crystal & system & theory & remark & adsorption energy (negative if bound) [eV] \\
\hline
XeF2 on alpha-cristobalite SiO2(101) bearing 4.9 surface Si-CH3 groups per nm² & coverage 0.61 per nm², intact & rev-vdW-DF2//r²SCAN+rVV10 & not checked against measurements; at best metastable, as a reacted form is lower in r2SCAN+rVV10 & -0.22 \\